Relaxed structures from a DFT study of the etch step CCl4(g) → CCl3 (on 1 Ru) + Cl (on 1 Ru), where the CCl3 is held only through its Cl, with no bond from its C to the surface (CCl4 breaking its C-Cl bond) on bare RuO2(110)

They can include metastable forms and reference structures, such as a clean host or a free molecule. Learned potentials proposed many of the starting structures, and made any amorphous part.

A slab (CCl4O72Ru36, net moment 10.2 μB), relaxed in r2SCAN+rVV10 with the first 36 atoms held:
113
Lattice="11.253 0 0 -4.1649 10.4539 0 0 0 25" pbc="T T F"
O 0 0 6
O 8.683 1.742 6
O 6.114 3.484 6
O 3.544 5.227 6
O 0.975 6.969 6
O -1.594 8.711 6
O 2.367 0.725 7.229
Ru 4.341 0.871 7.229
Ru 9.967 0.871 7.229
O 6.316 1.017 7.229
O -0.202 2.467 7.229
Ru 1.772 2.613 7.229
Ru 7.398 2.613 7.229
O 3.746 2.759 7.229
O 8.481 4.21 7.229
Ru -0.797 4.356 7.229
Ru 4.829 4.356 7.229
O 1.177 4.501 7.229
O 5.911 5.952 7.229
Ru 2.26 6.098 7.229
Ru 7.886 6.098 7.229
O -1.392 6.244 7.229
O 3.342 7.694 7.229
Ru -0.31 7.84 7.229
Ru 5.316 7.84 7.229
O 7.29 7.986 7.229
O 0.773 9.436 7.229
Ru -2.879 9.582 7.229
Ru 2.747 9.582 7.229
O 4.721 9.728 7.229
O 0 0 8.457
O 8.683 1.742 8.457
O 6.114 3.484 8.457
O 3.544 5.227 8.457
O 0.975 6.969 8.457
O -1.594 8.711 8.457
O 4.341 0.87 9.1
O 1.772 2.612 9.1
O -0.8 4.357 9.103
O 7.881 6.1 9.111
O 5.32 7.836 9.111
O 2.749 9.58 9.103
Ru 3.056 1.741 10.326
Ru 0.487 3.484 10.321
Ru 9.164 5.23 10.333
Ru 6.601 6.97 10.349
Ru 4.037 8.706 10.333
Ru 1.462 10.453 10.321
Ru -0.001 0 10.415
O 1.974 0.144 10.382
O 6.709 1.595 10.374
Ru 8.683 1.741 10.414
O -0.596 1.888 10.376
O 4.139 3.338 10.379
Ru 6.114 3.483 10.415
O 8.087 3.63 10.379
O 1.569 5.08 10.374
Ru 3.543 5.226 10.415
O 5.518 5.372 10.388
O -1 6.823 10.377
Ru 0.974 6.968 10.414
O 2.949 7.114 10.379
O 7.684 8.566 10.386
Ru -1.594 8.71 10.415
O 0.38 8.856 10.376
O 5.113 10.308 10.377
O 4.341 0.87 11.563
O 1.771 2.613 11.563
O -0.799 4.356 11.558
O 7.898 6.095 11.587
O 5.309 7.85 11.588
O 2.748 9.582 11.558
O 11.247 0.008 12.338
O 8.681 1.739 12.34
O 6.114 3.469 12.337
O 3.53 5.222 12.338
O 0.972 6.965 12.339
O -1.585 8.709 12.339
Ru 4.34 0.868 13.415
Ru 1.771 2.611 13.415
Ru -0.798 4.352 13.409
Ru 2.744 9.581 13.409
O 5.914 5.956 13.527
Ru 7.878 6.102 13.47
Ru 5.323 7.834 13.47
O 2.378 0.742 13.606
O 6.303 0.994 13.614
O -0.192 2.485 13.614
O 3.732 2.737 13.613
O 8.503 4.215 13.603
Ru 4.828 4.354 13.638
O 1.16 4.481 13.614
O -1.397 6.217 13.61
O 3.338 7.717 13.603
O 7.285 7.978 13.561
O 0.785 9.452 13.615
Ru -2.881 9.581 13.634
O 4.698 9.714 13.609
Ru 9.96 0.869 13.662
Ru 7.4 2.609 13.659
Ru 2.254 6.098 13.66
Ru -0.308 7.831 13.662
O 11.247 0.001 14.764
O 8.68 1.74 14.785
O 6.113 3.48 14.765
O 3.54 5.224 14.763
O 0.974 6.966 14.788
O -1.592 8.706 14.762
Cl 7.712 5.935 16.011
Cl 5.23 7.619 16.011
C 6.762 7.206 16.914
Cl 7.718 8.617 17.174
Cl 6.258 6.465 18.423

A slab (CCl4O72Ru36, net moment 10.2 μB), relaxed in r2SCAN+rVV10 with the first 36 atoms held:
113
Lattice="11.253 0 0 -4.1649 10.4539 0 0 0 25" pbc="T T F"
O 0 0 6
O 8.683 1.742 6
O 6.114 3.484 6
O 3.544 5.227 6
O 0.975 6.969 6
O -1.594 8.711 6
O 2.367 0.725 7.229
Ru 4.341 0.871 7.229
Ru 9.967 0.871 7.229
O 6.316 1.017 7.229
O -0.202 2.467 7.229
Ru 1.772 2.613 7.229
Ru 7.398 2.613 7.229
O 3.746 2.759 7.229
O 8.481 4.21 7.229
Ru -0.797 4.356 7.229
Ru 4.829 4.356 7.229
O 1.177 4.501 7.229
O 5.911 5.952 7.229
Ru 2.26 6.098 7.229
Ru 7.886 6.098 7.229
O -1.392 6.244 7.229
O 3.342 7.694 7.229
Ru -0.31 7.84 7.229
Ru 5.316 7.84 7.229
O 7.29 7.986 7.229
O 0.773 9.436 7.229
Ru -2.879 9.582 7.229
Ru 2.747 9.582 7.229
O 4.721 9.728 7.229
O 0 0 8.457
O 8.683 1.742 8.457
O 6.114 3.484 8.457
O 3.544 5.227 8.457
O 0.975 6.969 8.457
O -1.594 8.711 8.457
O 4.339 0.872 9.103
O 1.767 2.615 9.111
O -0.794 4.351 9.111
O 7.888 6.096 9.103
O 5.315 7.839 9.1
O 2.746 9.581 9.1
Ru 5.626 -0.001 10.321
Ru 3.05 1.745 10.333
Ru 0.488 3.484 10.349
Ru -2.077 5.221 10.333
Ru 6.601 6.968 10.321
Ru 4.031 8.71 10.326
O 1.973 0.144 10.379
O 6.707 1.595 10.375
Ru 8.681 1.741 10.415
O -0.596 1.887 10.388
O 4.139 3.338 10.377
Ru 6.113 3.483 10.414
O 8.087 3.629 10.38
O 1.57 5.081 10.386
Ru 3.545 5.225 10.415
O 5.519 5.372 10.376
O -1 6.822 10.377
Ru 0.973 6.969 10.415
O 2.948 7.113 10.382
O 7.683 8.564 10.374
Ru -1.596 8.71 10.414
O 0.378 8.857 10.377
O 5.113 10.307 10.379
Ru 7.088 10.452 10.414
O 4.34 0.871 11.558
O 1.784 2.609 11.588
O -0.805 4.365 11.588
O 7.887 6.097 11.558
O 5.316 7.839 11.563
O 2.746 9.582 11.563
O 8.668 1.737 12.338
O 6.11 3.482 12.34
O 3.554 5.223 12.339
O 0.969 6.976 12.338
O -1.598 8.706 12.34
O 7.089 10.438 12.337
Ru 4.341 0.866 13.408
Ru 7.882 6.096 13.409
Ru 5.314 7.836 13.415
Ru 2.744 9.58 13.415
O -0.2 2.47 13.527
Ru 1.764 2.616 13.47
Ru -0.792 4.349 13.469
O 2.389 0.729 13.603
Ru 9.967 0.869 13.637
O 6.299 0.995 13.615
O 3.742 2.732 13.609
O 8.477 4.231 13.604
O 1.171 4.493 13.562
O 5.924 5.966 13.614
Ru 2.257 6.095 13.634
O -1.416 6.228 13.61
O 3.352 7.71 13.605
O 7.276 7.963 13.614
O 0.782 9.453 13.614
O 4.706 9.705 13.613
Ru 7.392 2.613 13.661
Ru 4.831 4.345 13.662
Ru -0.32 7.837 13.662
Ru -2.878 9.577 13.66
O 8.679 1.739 14.762
O 6.112 3.481 14.789
O 3.548 5.221 14.762
O 0.969 6.969 14.763
O -1.598 8.71 14.786
O 7.086 10.446 14.764
Cl 1.603 2.45 16.013
Cl -0.883 4.129 16.016
C 0.65 3.719 16.917
Cl 1.606 5.132 17.175
Cl 0.152 2.978 18.428

A slab (CCl4O72Ru36, net moment 10.2 μB), relaxed in r2SCAN+rVV10 with the first 36 atoms held:
113
Lattice="11.253 0 0 -4.1649 10.4539 0 0 0 25" pbc="T T F"
O 0 0 6
O 8.683 1.742 6
O 6.114 3.484 6
O 3.544 5.227 6
O 0.975 6.969 6
O -1.594 8.711 6
O 2.367 0.725 7.229
Ru 4.341 0.871 7.229
Ru 9.967 0.871 7.229
O 6.316 1.017 7.229
O -0.202 2.467 7.229
Ru 1.772 2.613 7.229
Ru 7.398 2.613 7.229
O 3.746 2.759 7.229
O 8.481 4.21 7.229
Ru -0.797 4.356 7.229
Ru 4.829 4.356 7.229
O 1.177 4.501 7.229
O 5.911 5.952 7.229
Ru 2.26 6.098 7.229
Ru 7.886 6.098 7.229
O -1.392 6.244 7.229
O 3.342 7.694 7.229
Ru -0.31 7.84 7.229
Ru 5.316 7.84 7.229
O 7.29 7.986 7.229
O 0.773 9.436 7.229
Ru -2.879 9.582 7.229
Ru 2.747 9.582 7.229
O 4.721 9.728 7.229
O 0 0 8.457
O 8.683 1.742 8.457
O 6.114 3.484 8.457
O 3.544 5.227 8.457
O 0.975 6.969 8.457
O -1.594 8.711 8.457
O 4.344 0.874 9.101
O 1.774 2.617 9.101
O -0.8 4.363 9.106
O 7.888 6.101 9.109
O 5.324 7.84 9.106
O 2.75 9.586 9.101
Ru 5.629 0.002 10.326
Ru 3.058 1.746 10.326
Ru 0.488 3.487 10.322
Ru 9.164 5.235 10.342
Ru 6.611 6.966 10.342
Ru 4.034 8.713 10.322
Ru 0.002 0.003 10.413
O 1.976 0.149 10.376
O 6.712 1.599 10.383
Ru 8.687 1.745 10.415
O -0.593 1.89 10.371
O 4.141 3.342 10.383
Ru 6.116 3.487 10.415
O 8.089 3.633 10.379
O 1.571 5.084 10.38
Ru 3.546 5.231 10.415
O 5.521 5.374 10.379
O -0.999 6.827 10.388
Ru 0.978 6.972 10.414
O 2.951 7.118 10.371
O 7.687 8.568 10.388
Ru -1.592 8.716 10.416
O 0.382 8.86 10.376
O 5.116 10.31 10.38
O 4.343 0.873 11.564
O 1.773 2.615 11.566
O -0.799 4.353 11.559
O 7.881 6.09 11.606
O 5.314 7.837 11.559
O 2.748 9.583 11.565
O 0.004 0.021 12.338
O 8.697 1.75 12.34
O 6.122 3.496 12.337
O 3.547 5.242 12.34
O 0.993 6.981 12.339
O -1.584 8.728 12.338
Ru 4.348 0.88 13.416
Ru 1.779 2.62 13.418
Ru -0.789 4.361 13.411
Ru 5.318 7.85 13.411
Ru 2.75 9.591 13.418
Ru 7.898 6.116 13.501
O 2.388 0.751 13.621
O 6.31 1.008 13.6
O -0.183 2.493 13.625
Ru 7.411 2.623 13.647
O 3.741 2.75 13.599
O 8.511 4.231 13.616
Ru 4.834 4.371 13.648
O 1.17 4.489 13.608
O 5.92 5.988 13.617
O -1.376 6.228 13.554
O 3.359 7.722 13.625
Ru -0.301 7.841 13.645
O 7.27 7.996 13.553
O 0.789 9.465 13.621
Ru -2.883 9.592 13.645
O 4.712 9.717 13.608
Ru 9.974 0.878 13.667
Ru 2.264 6.105 13.668
O -0.001 0.003 14.778
O 8.686 1.738 14.78
O 6.117 3.488 14.751
O 3.54 5.227 14.781
O 0.978 6.97 14.777
O -1.607 8.693 14.756
Cl 8.213 6.58 16.017
Cl 8.12 3.849 17.061
Cl 5.713 5.48 17.064
C 7.45 5.453 17.267
Cl 7.908 6.125 18.833
